DFT results

Formula	Case	Method	Remark	Result
As-substituted ZnSe (F-43m, Se-site dopant fraction 6.25%, dopant concentration 1.4×10²¹ cm⁻³)	periodic neutral impurities, r2SCAN lattice of the undoped host, spin-orbit coupling neglected	DFT-r2SCAN	not checked against measurements	Fermi-surface spectral weight of the unfolded band 60 %; proportion of the band's wavefunction weight on As sites at E = EF 19 %; band weight on replaced host atom (undoped, at FS) 4.8 %
Se-substituted AlSb (F-43m, Sb-site dopant fraction 6.25%, dopant concentration 1.1×10²¹ cm⁻³)	neutral dopant repeated periodically, cell clamped at the dopant-free r2SCAN+rVV10 lattice, SO coupling ignored	TASK on r2SCAN geometries	not checked against measurements	Fermi-surface spectral weight of the unfolded band 64 %; proportion of the band's wavefunction weight on Se sites at E = EF 8.0 %; band weight on replaced host atom (undoped, at FS) 3.5 %
diamond (Fd-3m structure) in which antimony substitutes for 0.781% of the carbon atoms (1.4×10²¹ impurities per cubic centimeter)	periodic neutral impurities, r2SCAN lattice of the undoped host, spin-orbit coupling neglected	HSE06 on r2SCAN geometries	not checked against measurements	Fermi-surface spectral weight of the unfolded band 60 %; proportion of the band's wavefunction weight on Sb sites at E = EF 12 %; band weight on replaced host atom (undoped, at FS) 0.8 %
I-substituted β-Ga2O3 (C2/m, I on O sites, I/(I+O) = 5.56 at.%, 3.2×10²¹ cm⁻³)	neutral dopant superlattice, 3 Ga nearest neighbors, 1 of them tetrahedrally coordinated, lattice fixed at the undoped r2SCAN value, without SOC	LAK on r2SCAN geometries	not checked against measurements	Fermi-surface spectral weight of the unfolded band 64 %; proportion of the band's wavefunction weight on I sites at E = EF 2.2 %; band weight on replaced host atom (undoped, at FS) 3.2 %
S-substituted GaSb (F-43m, Sb-site dopant fraction 6.25%, dopant concentration 1.1×10²¹ cm⁻³)	neutral dopant repeated periodically, cell clamped at the dopant-free r2SCAN+rVV10 lattice, SO coupling ignored	DFT-r2SCAN	not checked against measurements	Fermi-surface spectral weight of the unfolded band 51 %; proportion of the band's wavefunction weight on S sites at E = EF 7.9 %; band weight on replaced host atom (undoped, at FS) 3.3 %